[r²SCAN+U] double perovskite Ca3WO6: E_f = -3.06 eV per atom; vs measured: formation enthalpy = -2933 kJ/mol, or -3.0399 eV/atom (298 K)
[DD-r²SCANH with spin-orbit coupling] AgBiS2 in P-3m1, #164: DD-r2SCANH minimum direct gap minus fundamental gap = 0.50 eV
[r²SCAN] Zr2PtC in P63/mmc, #194: volume per atom = 16.3 Å3/atom
[HSE06] orthorhombic BiMnO3: maximum local magnetic moment = 3.29 Bohr magnetons, magnetisation μ0M = 0.00 T, energy change from FM to the most stable non-FM ordering = -4 meV per magnetic atom; vs measured: BiMnO3 (monoclinic perovskite, C2): ordered moment = 3.2 μB (for Mn, 20 K, neutron powder diffraction); BiMnO3 (monoclinic perovskite, C2/c): saturation moment per atom = 0.72 μB
[r²SCAN] NaMn3Fe2S6 in C2, #5: maximum local magnetic moment = 4.08 Bohr magnetons, magnetisation μ0M = 0.27 T, unsigned degree of spin polarisation at EF = 100 %, energy change from FM to the most stable non-FM ordering = -277 meV per magnetic atom
[HSE06] rock salt TlBr: calculated Eg^dir = 2.69 eV; vs measured: TlBr (CsCl structure, Pm-3m): smallest direct gap = 3.02 eV (4.2 K, X6+ to X6-)
[HSE06] CsNaS in Pnma, #62: magnetization M = 0.00 μ_B/atom
[r²SCAN+D4] ZrNbI5 in P-1, #2: magnetization M = 0.00 μ_B/atom
[r²SCAN+rVV10] Sc2CS in R-3m, #166: E_f = -1.58 eV per atom
[r²SCAN] CsKNiAs2 in Cmcm, #63: theoretical density = 4.41 g/cm^3, energy above the convex hull of competing phases = -17 meV per atom, cohesive energy = 2.94 eV per atom
[r²SCAN] ZrTlB in P-6m2, #187: volume per atom = 17.5 Å3/atom
[r²SCAN+rVV10] NiMnS2 in R3m, #160: E_f = -0.70 eV per atom